Calculated properties

Formula	Symmetry	System	experiment	Method	Remark	Highest optical phonon frequency at Γ [1/cm]
Sr4PBiO	I4mm	-	-	r2SCAN meta-GGA	without LO-TO splitting	320
Rh1 Ru1	#221	-	-	MACE-MPA-0 (machine-learned potential)	without LO-TO splitting	137
Ag1 La1 Mg1 P2	#156	in the unit cell of MgLaAuP₂	-	PET-OMAD-S (machine-learned potential)	without LO-TO splitting	312
Au3 K1 Na2 P2	#166	[11̄00]–[0001] shear strain: +3%	-	HSE06 hybrid DFT	without LO-TO splitting	360
alpha-bismuth ferrite	-	under biaxial strain of -2% in the (0001) plane	unstrained BiFeO3 (rhombohedral R3c): highest zone-centre phonon 525 cm⁻¹ (bulk sample, E mode, Raman spectroscopy)	r2SCAN meta-GGA	without LO-TO splitting	654
CaMgSi	P63mc	-	-	DFT (PBEsol)	without LO-TO splitting	321
ordered Hf₀.₅Zr₀.₅Ga	#38	-	-	PET-OMAD-S (machine-learned potential)	without LO-TO splitting	247
Hf3 N8 Si3	#166	-	-	DFT (PBEsol)	without LO-TO splitting	893
Au1 Pt6 Sb1	#225	-	-	SG4	without LO-TO splitting	185
IST (In₃SbTe₂)	#71	under 2 GPa pressure	-	HSE06 hybrid DFT	without LO-TO splitting	139
magnesium thioaluminate (MgAl₂S₄)	#111	-	-	MACE-MPA-0 (machine-learned potential)	without LO-TO splitting	451
MgZnS2	P3m1	-	-	DFT (PBEsol)	without LO-TO splitting	362
CuAlI4	I-4	-	-	DFT-LDA	without LO-TO splitting	327
As1 Ga1 Sr1	#156	-	-	BEEF-vdW	without LO-TO splitting	187
ScPdSn	F-43m	-	-	DFT-LDA	without LO-TO splitting	216
ordered In₀.₅Ga₀.₅P₀.₂₅As₀.₇₅	#156	+3.6% [0001] uniaxial strain, lateral dimensions fixed	-	r2SCAN meta-GGA	without LO-TO splitting	309
Ni3InSnSe2	R-3m	-	-	DFT (PBEsol)	without LO-TO splitting	330
Pd3 Pt1 Sr2	#166	+1.6% biaxial strain parallel to (101̄0), zero out-of-plane strain	-	PET-MAD-S 1.6 (machine-learned potential)	without LO-TO splitting	194
Ge1 Pt2 Zn2	#164	-	-	SevenNet-0 (machine-learned potential)	without LO-TO splitting	176
Ag1 Cu1 Hf2	#99	-	-	DFT (PBEsol)	without LO-TO splitting	173
Ga2 S5 Zn2	#164	-	-	PET-OMAD-S+D3(BJ) (machine-learned potential)	without LO-TO splitting	440
O4 Pb2 V1	#139	-	-	DFT (PBEsol)	without LO-TO splitting	525
Pt6SiGe3	C2/m	+1.6% uniaxial strain along [100]	-	r2SCAN meta-GGA	without LO-TO splitting	282
Al7 As3 P2 Sb2	#160	under biaxial strain of +1.5% in the (101̄0) plane	-	r2SCAN meta-GGA	without LO-TO splitting	437
cobalt(II) telluride (CoTe)	#194	-	-	MACE-MPA-0 (machine-learned potential)	without LO-TO splitting	228
As2 Cl2 O6 Ti1	#147	-	-	r²SCAN+D3(BJ)	without LO-TO splitting	949
orthorhombic ruthenium diboride	-	+1% biaxial strain parallel to (100), zero out-of-plane strain	-	MACE-MPA-0 (machine-learned potential)	without LO-TO splitting	657
B2 CoGa	-	+2% [001] uniaxial strain, lateral dimensions fixed	-	SG4	without LO-TO splitting	240
B19 TiPd	#51	under biaxial strain of +2.4% in the (100) plane	-	PET-MAD-S 1.6 (machine-learned potential)	without LO-TO splitting	242
Co1 Hf2 N1	#63	uniaxially strained by -0.8% along [010]	-	PET-MAD-S 1.6 (machine-learned potential)	without LO-TO splitting	510
Mo1 Se4 Ta1	#187	in the unit cell of MoVSe₄	-	HSE06+D3(BJ)	without LO-TO splitting	372
Cl1 F2 K1	#12	-	-	DFT (PBEsol)	without LO-TO splitting	462